First-principles data

According to r²SCAN+rVV10, from the Fermi surface, Tl2Sb3Te6 (space group R-3m) has a mean plasma frequency of 2.35 eV.
At the HSE level, Na3Mg2SbS6 (space group C2/m) shows a net moment of 0.00 μB per atom.
According to r²SCAN, YPtAl (space group Pnma) has a density of 8.78 g/cm³, an energy above competing phases of -71 meV/atom, a cohesive energy of 5.71 eV/atom and a states at Fermi level of 0.47 per eV per atom.
According to r²SCAN, the (001) Sc5GaS4 surface (space group I4/m) has a surface energy of 0.72 J/m².